formula & symmetry & case & theory & remark & result \\
\hline
monoclinic HfO2 & P2_1/c, monoclinic & O-site vacancy adjacent to a Si substitutional on Hf, on O bonded to 3 Hf at 2.08 Å on average, magnetization 0 μB per cell at charge -2 and 1 μB per cell at charge -3, not the lowest-energy form at charge -2 & r2SCAN & it has rearranged away from the named sites; one charge is never the lowest (negative U); the host also self-traps holes; such energies were too low in their lab check & vertical emission energy for radiative hole capture at charge state -3 2.98 eV \\
wurtzite GaN & - & Ca substitutional on Ga adjacent to a B substitutional on Ga, total magnetization (μB): 2 for q = +1, 1 for q = 0 & DD-r2SCAN & the same atoms are lower as another defect; such values missed their lab check & vertical transition energy for radiative electron capture, initial charge state +1 2.68 eV; vertical photoionization energy for hole emission from charge state +1 1.01 eV \\
rutile TiO2 & - & Re substitutional on Ti, total magnetization (μB): 0 for q = +3, 1 for q = +2 & HSE06 & depends on the cell's size; such energies were too low in their lab check & vertical transition energy for radiative electron capture, initial charge state +3 0.55 eV; vertical excitation energy from the defect level to the CBM, initial charge state +2 2.53 eV \\
beta-Ga2O3 & C2/m, monoclinic & P substitutional on O, O site in a shell of 3 Ga, mean radius 1.91 Å, charge states 0 and -1 with net moments of 1 μB and 0 μB respectively & HSE06 & one charge is never the lowest (negative U); the host also self-traps holes; such energies were too low in their lab check & vertical emission energy for radiative hole capture at charge state -1 1.68 eV; vertical photoionization energy for hole emission from charge state 0 3.89 eV \\
sphalerite (ZnS) & - & H interstitial, total magnetization (μB): 1 for q = 0, 0 for q = -1 & DD-r2SCAN & one charge is never the lowest (negative U); such values missed their lab check & vertical transition energy for radiative electron capture, initial charge state 0 0.93 eV; vertical excitation energy from the defect level to the CBM, initial charge state -1 2.97 eV; vertical emission energy for radiative hole capture at charge state -1 0.96 eV; vertical photoionization energy for hole emission from charge state 0 3.00 eV \\
Si-I & - & C interstitial adjacent to a Bi substitutional, N↑ − N↓ equivalent to 0 μB at q = +1 and 1 μB at q = 0, higher-lying local minimum at q = 0 & r2SCAN & such energies were too low in their lab check & vertical transition energy for radiative electron capture, initial charge state +1 0.31 eV; vertical excitation energy from the defect level to the CBM, initial charge state 0 0.53 eV; vertical emission energy for radiative hole capture at charge state 0 0.24 eV; vertical photoionization energy for hole emission from charge state +1 0.46 eV \\
cubic Y2O3 & Ia-3 & Ge on Y's site, on the Y site with 6 O neighbours at a mean 2.28 Å, net spin 1 μB at charge 0 and 0 μB at charge -1 & r2SCAN & one charge is never the lowest (negative U); the host also self-traps holes; such energies were too low in their lab check & vertical emission energy for radiative hole capture at charge state -1 1.11 eV; vertical photoionization energy for hole emission from charge state 0 3.85 eV \\
hexagonal La2O3 & - & Ge substitutional on La, total magnetization (μB): 0 for q = +1, 1 for q = 0 & DD-r2SCAN & one charge is never the lowest (negative U); the host also self-traps holes; such values missed their lab check & vertical emission energy for radiative hole capture at charge state 0 2.46 eV \\